low-density non-crystalline InGaZnO4 (mass density 5.53 g/cm³), In atom (bonded to 5 O and 1 H; to 6 O without the defect; 2.15 Å from the defect) at an O vacancy holding two H (charge 0; as two H on metals; the missing O was bonded to 2 In, 1 Ga and 1 Zn; nearest metals Ga at 1.7 Å, Zn at 2.1 Å, In at 2.5 Å, In at 2.8 Å and Ga at 2.9 Å) by HSE06 on r2SCAN geometries (remark: such values missed their lab check, which had only other elements; a learned potential made the glass) => quadrupole coupling C_Q of ¹¹⁵In 152 MHz
clean (001) surface of anatase TiO2, etch step HBr(g) → Br (on 1 Ti) + H (on 1 O) (HBr splitting its H-Br bond, starting over Ti and O), 1.28 nm^2 surface supercell by r2SCAN+rVV10 (remark: not checked against measurements; no saddle was found) => activation barrier (from the start of the path) 0.00 eV
Ru monomer on Co(0001) with a quarter of the first-layer atoms replaced by Sb by transition-state theory on RPBE (remark: not checked against measurements; the adatom is metastable, as it's lower once it enters or rearranges the surface; the added element's arrangement is assumed; the prefactor is assumed, and may be tenfold off) => rate per path of exchange with a surface atom (25 °C) 380 s⁻¹, rate per path of exchange with a surface atom (100 °C) 32000 s⁻¹, rate per path of exchange with a surface atom (250 °C) 5e+06 s⁻¹, rate per path of exchange with a surface atom (400 °C) 8.3e+07 s⁻¹
amorphous SiO2 film surface with an areal OH density of 4.1/nm², MoCl5 adsorbed on a full inhibitor layer of butyltrihydroxysilane (bound by Si(nBu)(OH)3 + H* → SiC4H11O2* + H2O; 2.8 per nm²), simulation cell cross-section 1.45 nm² by r2SCAN+rVV10 (remark: not checked against measurements; one patch of a glass that a learned potential made; the slab has a lower form) => molecular adsorption energy (negative if bound) -1.09 eV
am-Al2O3 with a surface OH concentration of 7.2 per nm², Si atom (bonded to 2 Cl, and to O of the surface) of intact adsorbed SiCl2, surface concentration Γ = 0.90 nm⁻² by r2SCAN+rVV10 (remark: one small patch, and a learned potential made the glass; the surface is metastable, as it has a lower form; at best metastable, as a reacted form is lower; a bond of the surface opens) => shortest bond length Si-Cl 2.12 Å, longest bond length Si-Cl 2.21 Å, bond length Si-O (to the surface) 1.81 Å, height above the adsorbate-free surface's top heavy atom 0.7 Å
I adsorbed on clean Ir(111), coverage 5.2 nm⁻², 0.76 nm^2 surface supercell by RPBE//r2SCAN+rVV10 (remark: r2SCAN+rVV10 missed its lab check on level shifts) => work function 3.81 eV, change in work function from the unmodified surface -1.55 eV
electron-induced heterolytic dissociation GaH2(OH2) → GaH2⁻ + H2O⁺ in the gas phase by PBE0-D3(BJ)//ωB97X-D3(BJ) (remark: not checked against measurements) => thermochemical threshold energy at 0 K 11.66 eV
non-crystalline In-Ga oxide of metal composition In:Ga = 1:1, O atom (neighbours Ga at 1.95 Å (which has 3 O), In at 2.23 Å (6 O), In at 2.23 Å (6 O), In at 2.37 Å (6 O); 2.6 Å from the defect) at an O vacancy (charge 0; the missing O was bonded to 1 In and 2 Ga; nearest metals Ga at 1.7 Å, Ga at 1.7 Å, In at 2.5 Å, In at 2.9 Å and Ga at 3.2 Å) by r2SCAN with half a core hole (remark: such values missed their lab check; a learned potential made the glass) => shift of the onset of the O K-edge absorption (relative to the same atom without the defect) -0.27 eV, shift of the centroid of the O K-edge absorption (relative to the same atom without the defect) -0.69 eV
amorphous In-Zn oxide (In:Zn = 1:5), Zn atom (neighbours O at 1.93, 1.96 and 2.00 Å; H at 1.72 Å; nearest metal Zn at 2.65 Å; 1.72 Å from the defect) at interstitial H (charge -1; as H on metal; nearest metals Zn at 1.7 Å, Zn at 1.9 Å, Zn at 2.3 Å, Zn at 2.6 Å and Zn at 3.1 Å) by HSE06 on r2SCAN geometries (remark: such values missed their lab check; a learned potential made the glass; usually not the lowest form at this charge; the sign means little, as η is near 1) => quadrupole coupling C_Q of ⁶⁷Zn -15.6 MHz, field-gradient asymmetry η 0.87
first intermediate in the aqueous cleavage of the Si-O bond of Si(OSiH3)2Cl-OSiH3 (a cluster model of SiO2) by HF with H3O⁺, 3 further explicit waters, etchant at 1 mol/L, its parts already together, associative path; at this point: adduct by B3LYP-D4/C-PCM => Si-O distance (bond to the leaving group) 1.731 Å, Si-F distance (new bond) 1.617 Å, angle between the new bond and the bond to the leaving group 94 degrees
amorphous In-Ga-Zn oxide (In:Ga:Zn = 1:1:2), Zn atom (bonded to 4 O at 1.85 to 2.06 Å), defect-free, quenched sample 2 by LAK on r2SCAN geometries (remark: such values missed their lab check; a learned potential made the glass; the sign means little, as η is near 1) => quadrupole coupling C_Q of ⁶⁷Zn -23.9 MHz
intermediate in the gas-phase ligand-exchange reaction Nb(CH3)3Cl2 + BH3 → NbH(CH3)3Cl + BH2Cl, total spin 0, having both the existing and the new bonds by ωB97X-D3(BJ) => B-Cl distance (bond that the reaction forms) 1.86 Å, B-Cl Mayer bond order (bond that the reaction forms) 0.91
the reaction Ru(dmbd)(CO)* → Ru(dmbd)* + CO* on Ru/Si-terminated CsCl-type RuSi(110), dmbd: 2,3-dimethylbutadiene by harmonic transition-state theory on optB88-vdW//rev-vdW-DF2 (remark: the same calculation in rev-vdW-DF2 missed its lab check on barriers) => log10 of the forward rate constant in s⁻¹ (200 °C) 6.8, log10 of the forward rate constant in s⁻¹ (300 °C) 7.8, log10 of the forward rate constant in s⁻¹ (400 °C) 8.6, log10 of the backward rate constant in s⁻¹ (300 °C, per site at unit coverages) 8.0
bare (001) surface of the monoclinic polymorph of HfO2, ordered monolayer of the alcohol C18H38O (R-OH → RO* + H*, R = octadecyl, H* on a surface anion), 2.53 × 10¹⁴ molecules/cm², 2 per cell by optB88-vdW on rev-vdW-DF2 geometries (remark: not checked against measurements) => reaction energy per molecule (from the uncoated surface and the gas, negative if favourable) -4.24 eV
mono-Cl-terminated Si(100)-(2×1) (one Cl bonded to each dimer atom), etch step (*Si)2SiCl2 → the surface without it + SiCl2(g) (SiCl2 leaving; once the site has reacted with 1 Cl2), 1.18 nm^2 surface supercell by r2SCAN+rVV10 (remark: this method missed its lab check on desorption; includes the strain of a crowded layer) => reaction energy (to the separated products) 1.57 eV, desorption energy of the gaseous product 0.26 eV
gaseous TiI3⁺, singlet, cation of: titanium triiodide by ωB97X-D3(BJ) => Ti-I distance (center to ligand) 2.429 Å, I-Ti-I angle 111 degrees
non-crystalline Ga-Zn oxide of metal composition Ga:Zn = 5:1, O atom (neighbours Ga at 1.96 Å (which has 4 O), Ga at 1.96 Å (5 O), Ga at 2.01 Å (5 O), Ga at 2.12 Å (4 O); 2.38 Å from the defect) at an O vacancy (charge +1; the missing O was bonded to 2 Ga and 1 Zn; nearest metals Ga at 1.6 Å, Ga at 1.7 Å, Zn at 2.2 Å, Ga at 2.9 Å and Ga at 3.2 Å) by HSE06 on r2SCAN geometries (remark: a learned potential made the glass; this form is never the stable one in HSE06) => net s spin on the atom (in its PAW sphere) 0.018 electrons, net p spin on the atom (in its PAW sphere) 0.106 electrons
Se-substitutional Co in freestanding ML 2H-MoSe2 by HSE06 (remark: the spin is unsure; may be a broken-symmetry spin state; such sites, shapes and spins missed their lab check) => net spin moment (charge -1) 2 μB
cubic gallium monophosphide [No. 216], (110) antiphase boundary, laterally shifted from the ideal geometry, n = 2×10²⁰ cm⁻³ by r²SCAN (remark: not checked against measurements) => fault energy 572 mJ/m²
cubic tantalum(IV) carbide [No. 225], Al substitutional on Ta, Δμ_i ≤ 0 and vacancy E_f ≥ 0 as the only bounds on the rich limits, no limits from other compounds by PBEsol on r2SCAN geometries (remark: not checked against measurements) => solution energy (Ta-rich, Al from bulk Al) 0.80 eV, solution energy (C-rich, Al from bulk Al) 0.37 eV
amorphous mixed oxide of indium, gallium and zinc in the atomic proportions 10:1:1, O atom (bonded to 2 In and 1 Ga; 2.78 Å from the defect) at an O vacancy holding two H (charge +2; as one H on metal and a hydroxyl; the missing O was bonded to 3 In and 1 Zn; nearest metals In at 1.9 Å, In at 2.3 Å, Zn at 2.6 Å, In at 2.8 Å and In at 3.4 Å) by r²SCAN (remark: not checked against measurements; a learned potential made the glass; without the cell's charged background, about 0.2 eV higher per unit of positive charge; with the core hole its sign may differ) => initial-state O 1s binding-energy shift (relative to its element's mean in the defect-free film) 0.17 eV, initial-state O 1s binding-energy shift (relative to the same atom without the defect) 0.29 eV
Ge(100) (2×1) reconstructed surface with every dimer atom capped by one H, reaction Ge-H* + SiH3Cl → Ge-Cl* + SiH4, surface cell area 1.28 nm², p = 10 Pa by transition-state theory on optB88-vdW//r2SCAN+rVV10 (remark: r2SCAN+rVV10 missed its lab check on sticking probabilities; a lower path may exist) => Arrhenius activation energy of the reaction from the adsorbed state (250 °C) 1.37 eV, log10 of the rate constant of the reaction from the adsorbed state in s⁻¹ (250 °C) -0.5, log10 of the reverse rate constant in s⁻¹ (250 °C) -0.5, log10 of the reaction probability per collision (250 °C) -13.5
Ti-substituted Pca2₁ Hf0.5Zr0.5O2, 18.8% of cation sites, fully relaxed, single Hf13Zr13Ti6O64 SQS by r2SCAN+rVV10 (remark: not checked against measurements) => mean optical permittivity 5.24
layer-ordered wurtzite AlN with Y on 16.7% of cation sites, all in every second (0001) cation layer, fully relaxed Al40Y8N48 supercell, single-domain by r²SCAN (remark: not checked against measurements) => piezoelectric constant e33 1.54 C/m², piezoelectric constant e31 -0.57 C/m², piezoelectric constant e15 -0.40 C/m², piezoelectric constant e31,f of a clamped film -1.15 C/m²